DFT results

When orthorhombic Y3Cu4Ge4 [Immm] is calculated with DFT-r2SCAN, the longest Cu bond length in the first coordination shell is 2.607 Å.
We ran DFT-HSE06 on monoclinic CuGaTeS [Cc] (-1% biaxial strain in the (001) plane) and found that its longest Cu bond length in the first coordination shell is 2.601 Å and its strain perpendicular to the (001) plane is 1.110 %.
When orthorhombic copper(I) dicyanamide [Cmcm] (-2% uniaxial strain along [001]) is calculated with HSE06+D3, the longest Cu bond length in the first coordination shell is 1.808 Å.
We ran DFT-r2SCAN on monoclinic Cu4Al2InBS8 [C2] (-0.5% biaxial strain in the (001) plane) and found that its longest Cu bond length in the first coordination shell is 2.411 Å and its strain perpendicular to the (001) plane is 0.407 %.
We ran DFT-r2SCAN on monoclinic Ag2CuIn4 [C2/m] (at 3 GPa) and found that its longest Cu bond length in the first coordination shell is 2.680 Å and its volume change is -3.923 %.
We ran DFT-r2SCAN on orthorhombic copper indium telluride [Pmn21] (-1.5% biaxial strain in the (001) plane) and found that its longest Cu bond length in the first coordination shell is 2.620 Å and its strain perpendicular to the (001) plane is 1.796 %.
We ran DFT-PBEsol on monoclinic Ag2CuS2 [P21/c] (at 4 GPa) and found that its longest Cu bond length in the first coordination shell is 2.315 Å and its volume change is -4.905 %.
When orthorhombic RuNiCu [Imm2] (+2.4% uniaxial strain along [010]) is calculated with DFT-r2SCAN, the longest Cu bond length in the first coordination shell is 2.602 Å and the average transverse strain is -0.924 %.